Task: estimate the GGA-PBE result for hexagonal close-packed Al(11-20) surface (slab thickness = 10.0 Å).
Answer: density of states within about 0.2 eV of the Fermi energy 0.456 states/eV per atom

Q: What does r²SCAN give for the (110) surface of IrInBi [F-43m] (4.6 Å film)?
A: The density of states within about 0.2 eV of the Fermi energy is 0.592 states/eV per atom.

Q: What does GGA-PBEsol give for a film, in (001) orientation, of MgCuAl<sub>2</sub> (about 7 Å thick, with silicon in place of the outermost aluminum) (remark: doubtful)?
A: The density of states within about 0.2 eV of the Fermi energy is 0.199 states/eV per atom.

Q: What does DFT-LDA give for the (11-20) surface of Hf2Zr2CN3 [P-3m1] (6.3 Å film)?
A: The density of states within about 0.2 eV of the Fermi energy is 0.648 states/eV per atom.

Q: What does optB88-vdW give for an atomically thin sheet of HfZrTaSe<sub>6</sub> [Cm] (number of layers: 1)?
A: The density of states within about 0.2 eV of the Fermi energy is 0.318 states/eV per atom.

Q: What does GGA-PBE give for MnBi(10-10) surface [P6<sub>3</sub>/mmc] (slab thickness = 7.5 Å)?
A: The density of states within about 0.2 eV of the Fermi energy is 0.498 states/eV per atom, the electron spin polarization in an energy window around E<sub>F</sub> is -15.59 % and the maximum atom-resolved spin moment is 3.659 μ_B.

Q: What does GGA-PBE give for CoNiSi<sub>2</sub>(001) surface [P2<sub>1</sub>] (slab thickness = 8.9 Å)?
A: The density of states within about 0.2 eV of the Fermi energy is 0.508 states/eV per atom.

Task: estimate the AM05 result for CaAu<sub>2</sub>Cd(110) surface [Fm-3m] (slab thickness = 7.3 Å) (remark: doubtful).
Answer: density of states within about 0.2 eV of the Fermi energy 0.423 states/eV per atom

Q: What does GGA-PBEsol give for RuIrGeSi(110) surface [P4mm] (slab thickness = 4.1 Å)?
A: The density of states within about 0.2 eV of the Fermi energy is 0.911 states/eV per atom.

Q: What does GGA-PBEsol give for rock-salt NbC(001) surface [Fm-3m] (slab thickness = 8.9 Å)?
A: The density of states within about 0.2 eV of the Fermi energy is 0.395 states/eV per atom.

Q: What does GGA-PBE give for CSi<sub>2</sub> [Imma]?
A: The density of states within about 0.2 eV of the Fermi energy is 0.293 states/eV per atom.

Q: What does PW91 give for PbBi(110) surface [P4/mmm] (slab thickness = 15.0 Å)?
A: The density of states within about 0.2 eV of the Fermi energy is 0.651 states/eV per atom.

Task: estimate the PW91 result for Si<sub>2</sub>CGe [Pmn2<sub>1</sub>].
Answer: density of states within about 0.2 eV of the Fermi energy 0.126 states/eV per atom

Q: What does WC give for beta-Co(111) surface (slab thickness = 14.0 Å)?
A: The density of states within about 0.2 eV of the Fermi energy is 1.084 states/eV per atom, the electron spin polarization in an energy window around E<sub>F</sub> is -70.93 % and the maximum atom-resolved spin moment is 1.762 μ_B.

Q: What does GGA-PBE give for a film, in (110) orientation, of PtNiGeSi (t<sub>film</sub> ≈ 7 Å, surface ∥ parent {110}_tet, Ti replacing the outermost Ge)?
A: The density of states within about 0.2 eV of the Fermi energy is 0.565 states/eV per atom.

Task: estimate the AM05 result for NiCu [C2/m] (remark: doubtful).
Answer: density of states within about 0.2 eV of the Fermi energy 1.078 states/eV per atom

Task: estimate the GGA-PBEsol result for ordered Ta<sub>0.5</sub>Nb<sub>0.5</sub>C(11-20) surface [P-6m2] (slab thickness = 3.7 Å).
Answer: density of states within about 0.2 eV of the Fermi energy 0.307 states/eV per atom

Q: What does GGA-PBEsol give for MnSe(10-10) surface [P6<sub>3</sub>/mmc] (slab thickness = 9.8 Å) (remark: not the ground state)?
A: The density of states within about 0.2 eV of the Fermi energy is 0.585 states/eV per atom, the electron spin polarization in an energy window around E<sub>F</sub> is 11.63 % and the maximum atom-resolved spin moment is 3.734 μ_B.

Task: estimate the r²SCAN result for AuCu<sub>4</sub>Al<sub>5</sub> [Cm].
Answer: density of states within about 0.2 eV of the Fermi energy 0.208 states/eV per atom

Task: estimate the AM05 result for Al<sub>2</sub>Cu(110) surface [Pmmm] (slab thickness = 6.5 Å).
Answer: density of states within about 0.2 eV of the Fermi energy 0.412 states/eV per atom

Task: estimate the GGA-PBEsol result for Mn<sub>2</sub>Sb(100) surface [P4/nmm] (slab thickness = 5.8 Å) (remark: not the ground state).
Answer: density of states within about 0.2 eV of the Fermi energy 1.104 states/eV per atom and maximum atom-resolved spin moment 3.541 μ_B

Q: What does r²SCAN give for a film, in (110) orientation, of CoNiAl<sub>2</sub> (about 10 Å thick, with manganese in place of the outermost aluminum)?
A: The density of states within about 0.2 eV of the Fermi energy is 0.520 states/eV per atom, the electron spin polarization in an energy window around E<sub>F</sub> is -15.61 % and the maximum atom-resolved spin moment is 3.759 μ_B.

Q: What does DFT-LDA give for the (010) surface of HfTiSi2 [Pmc21] (10.3 Å film)?
A: The density of states within about 0.2 eV of the Fermi energy is 0.713 states/eV per atom.

Q: What does revPBE give for the (0001) surface of TiW4 [R-3m] (13.8 Å film)?
A: The density of states within about 0.2 eV of the Fermi energy is 0.674 states/eV per atom.